{"formula": "amorphous InGaZnO4", "case": "O atom (bonded to 1 In, 1 Ga and 1 Zn; 3.90 Å from the defect) at interstitial H (charge +1; as a hydroxyl; nearest metals Ga at 2.3 Å, In at 2.7 Å, In at 2.8 Å, Ga at 2.8 Å and In at 3.0 Å)", "xc": "LAK on r2SCAN geometries", "remark": "such values missed their lab check; a learned potential made the glass", "C_Q (e²qQ/h) of ¹⁷O [MHz]": 4.29}
{"formula": "Pb2ZrTiO6", "sg": "R3m", "case": "C on O's site, on the 9b site with 1 Zr + 1 Ti + 1 Pb neighbours at a mean 2.19 Å", "xc": "HSE06", "nearest-neighbor C-O distance (charge state +6) [Å]": 1.27, "distance of the C atom from the lattice site, charge +6 [Å]": 2.12, "nearest-neighbor C-O distance (charge state +4) [Å]": 1.26, "distance of the C atom from the lattice site, charge +4 [Å]": 1.27, "nearest-neighbor C-Ti distance (charge state -2) [Å]": 1.97, "distance of the C atom from the lattice site, charge -2 [Å]": 0.10}
{"formula": "Si2CN4", "sg": "Aea2", "case": "S on N's site, on the 8b site with 1 C neighbours at a mean 1.21 Å", "xc": "r2SCAN", "nearest-neighbor S-C distance (charge state +1) [Å]": 1.60, "distance of the S atom from the lattice site, charge +1 [Å]": 0.86, "nearest-neighbor S-C distance (charge state 0) [Å]": 1.72, "distance of the S atom from the lattice site, charge 0 [Å]": 0.72, "nearest-neighbor S-Si distance (charge state -1) [Å]": 2.00, "distance of the S atom from the lattice site, charge -1 [Å]": 0.82}
{"formula": "HfO2/SiO2 on Si(001) (model 2)", "case": "O atom (bonded to 2 Si at 1.63 Å with an angle of 151°; 0.2 Å into the Si from the Si/SiO2 interface at the channel's lower face) in a stack", "xc": "r2SCAN ΔSCF on HSE06 geometries", "remark": "atoms' shifts narrowly missed their lab check; one small model of the interface; includes this model's interface dipole", "ΔBE(O 1s) vs. the interior mean of the a-SiO2 on the channel's top surface [eV]": -1.40}
{"formula": "zinc-blende InP", "sg": "F-43m", "case": "Sn atom occupying an In lattice site (Sn_In), charge +1", "xc": "PBEsol", "diagonal element of the isotropic on-site force-constant matrix of Sn [eV/Å²]": 10.4}
{"formula": "gas-phase reaction AlBr3(py) → AlBr3 + pyridine", "case": "py: pyridine", "xc": "CCSD(T)//PBE0-D3(BJ)", "bond-breaking enthalpy at 298 K [kJ mol⁻¹]": 168.1}
{"formula": "α-quartz SiO2", "sg": "P3221", "case": "As on Si's site next to N on O's site, in its lowest form at each charge", "xc": "r2SCAN", "remark": "not checked against measurements", "Ω_rel at q = 0 [Å3]": 0.6, "slope of the defect formation energy versus biaxial strain in the (001) plane (tensile positive) for charge state 0 [meV/%]": 2, "strain derivative of the defect formation energy for uniaxial stress along [100] (tensile strain positive), charge state 0, minimum over defect orientations [meV/%]": -4, "strain sensitivity of the defect formation energy under [100] uniaxial tensile stress, signed maximum over orientations (q = 0) [meV/%]": 11}
{"formula": "vacuum-separated Hf0.5Zr0.5O2 (001) slab containing 6 cation planes and constructed from the non-centrosymmetric orthorhombic structure (space group Pca2_1)", "case": "polar axis c, Hf and Zr in alternate planes, with 2 × (O replaced by NH) on each face per 26 Å² cell, faces named by its polarization as cut", "xc": "PBEsol on r2SCAN+rVV10 geometries", "remark": "not checked against measurements; the film left that phase as it relaxed, and what it became depends on the search; rough, as the bare film leaves this phase", "reaction energy relative to the bare film per O replaced by NH, with NH3 consumed and H2O released (negative if favorable) [eV]": 0.829}